Calculated properties

compound & case & method & remark & length of the new N-Al bond in the product [Å] \\
\hline
amorphous Al$_2$O$_3$ with 7.2 F/nm² & ligand transfer F* + Si(CH3)3(NMe2) → NMe2* + SiF(CH3)3, which hands NMe2 to a top Al atom (originally bonded to 2 O and 2 F), 1.11 nm² cell & r2SCAN+rVV10 & one patch of a glass that a learned potential made; the surface is metastable, as it has a lower form & 1.76 \\